Calculated properties

the gas-phase dissociative ionization e⁻ + BCl3(AsH3) → BCl3 + AsH3⁺ + 2 e⁻
functional: r²SCAN-D4//ωB97X-D3(BJ)
remark: not checked against measurements
thermochemical threshold energy at 0 K: 9.66 eV

the gas-phase dissociative electron attachment e⁻ + ZrCl4(AsH3) → ZrCl4⁻ + AsH3
functional: ωB97M-V//ωB97X-D3(BJ)
remark: not checked against measurements
thermochemical threshold energy at 0 K: -1.41 eV

gas-phase dissociative electron attachment e⁻ + 4-ClC6H4NH2 → C6H6N⁻ (SMILES Nc1cc[c]cc1) + Cl, parent molecule: 4-chloroaniline
functional: PBE0-D3(BJ)//ωB97X-D3(BJ)
remark: not checked against measurements
thermochemical threshold energy at 0 K: 3.37 eV

reaction Co(CO)(NO)(N₂)(g) + e⁻ → Co(CO)(N₂)(g) + NO⁻(g)
functional: r²SCAN-D4//ωB97X-D3(BJ)
remark: not checked against measurements; the double hybrid and the other functionals disagree
thermochemical threshold energy at 0 K: 1.91 eV

the gas-phase ion-pair formation e⁻ + CFClBr2 → CFBr2⁺ + Cl⁻ + e⁻
functional: PBE0-D3(BJ)//ωB97X-D3(BJ)
remark: not checked against measurements
thermochemical threshold energy at 0 K: 7.60 eV

gas-phase dissociative electron attachment e⁻ + NsBu2 → CH3CH2CHNCH(CH3)CH2CH3 + CH3⁻, parent molecule: di-sec-butylaminyl radical
functional: r²SCAN-D4//ωB97X-D3(BJ)
remark: not checked against measurements
thermochemical threshold energy at 0 K: 0.94 eV

gas-phase dissociative electron attachment e⁻ + MeCH=NH → HCNH + CH3⁻, parent molecule: ethanimine
functional: CCSD(T)//ωB97X-D3(BJ)
remark: not checked against measurements
thermochemical threshold energy at 0 K: 3.74 eV

dissociative electron attachment to gas-phase SnHCl₃ yielding Cl⁻ and SnHCl₂
functional: ωB97M-V//ωB97X-D3(BJ)
remark: not checked against measurements
thermochemical threshold energy at 0 K: 0.16 eV

electron-impact fragmentation of YOCl gas into the cation YCl⁺ and the atomic anion O⁻
functional: CCSD(T)//ωB97X-D3(BJ)
remark: not checked against measurements
thermochemical threshold energy at 0 K: 11.76 eV

gas-phase ion-pair formation e⁻ + Mo(cod)(CO)3 → Mo(cod)(CO)2⁻ + CO⁺ + e⁻, cod: 1,5-cyclooctadiene
functional: ωB97M-V//ωB97X-D3(BJ)
remark: not checked against measurements
thermochemical threshold energy at 0 K: 14.98 eV

gas-phase dissociative ionization e⁻ + Mn(EtCp)2 → Mn(EtCp) + EtCp⁺ + 2 e⁻
functional: PBE0-D3(BJ)//ωB97X-D3(BJ)
remark: not checked against measurements; a ground state's spin is unsure
thermochemical threshold energy at 0 K: 10.37 eV

the gas-phase dissociative ionization e⁻ + C2F5I → CF2I⁺ + CF3 + 2 e⁻, parent molecule: pentafluoroiodoethane
functional: ωB97M-V//ωB97X-D3(BJ)
thermochemical threshold energy at 0 K: 11.95 eV